| crystal | system | method | remark | network deformation energy of the glass in the activated state of the diffusion hop [eV] |
|---|---|---|---|---|
| single interstitial Al atom in a-La2O3 | charge +3, mean over cells | r2SCAN | a learned potential made the glass; a saddle is unconfirmed | 5.92 |